Calculated properties

cubic Cu (Fm$\bar{3}$m), brittle cleavage along a (111) sheet of Al solutes occupying Cu lattice sites, Al coverage 4.52 atoms nm⁻² or 1 per 4 primitive 1×1 cells, no net cell charge, cleavage through a 2.06 Å interlayer gap by r²SCAN+rVV10 on r²SCAN geometries (remark: not checked against measurements) -> W$_{sep}$(with Al) − W$_{sep}$(pure) per Al atom for rigid cleavage -0.26 eV, maximum traction under rigid separation (estimated at the r2SCAN peak-traction opening) 23.3 GPa, relative change in maximum cleavage stress with respect to the pristine crystal, estimated at the separation where the r²SCAN traction peaks -3.0 %